Computed values

With HSE06, on the structure from r²SCAN+U, we obtain for Ti$_{4}$Fe$_{3}$CaO$_{12}$ in Im$\bar{3}$, #204 an ε$_{∞}$ (HSE06) of 5.78.